- Na$_2$KSbCl$_6$ (R3), substitutional rubidium on the sodium site (Rb$_{Na}$) (site 1 of 2), 1 of 8 replaced: DFT-PBEsol energy of substitution -0.11 eV
- LaY2Ga3N6 (C2): PET-OMAD-S (machine-learned potential) average volume per atom 14.1 Å3/atom